First-principles data

formula; symmetry; case; functional; result
monoclinic Ni₃Sn₄; C2/m; (001) facet; RPBE; RPBE adsorption energy of O 0.76 eV
orthorhombic YIrGa; Pnma; (112) facet, slab: large; RPBE; RPBE adsorption energy of O -1.886 eV
tetragonal CaAl₂Ge₂; I4/mmm; (001) facet; RPBE; RPBE adsorption energy of O -0.312 eV
L12 TiCo3; Pm-3m; (111) surface; RPBE; RPBE adsorption energy of O -0.99 eV
Heusler Co₂FeGe; -; (110) facet; RPBE; RPBE adsorption energy of O 0.031 eV
rhombohedral Hf₂Nb₂C₃; R3̄m; (101̄7) facet, slab: large; RPBE; RPBE adsorption energy of O -2.55 eV
rhombohedral PtIrTe₃; R3̄m; (0001) facet; RPBE; "RPBE adsorption energy of O 1.969 eV; OOH adsorption energy (RPBE) 4.11 eV; energy of adsorption of O minus that of OOH using the Hammer–Hansen–Nørskov revised PBE (RPBE) functional -2.14 eV"
MoB-type tungsten monoboride; -; (112) facet, slab: large; RPBE; RPBE adsorption energy of O -0.61 eV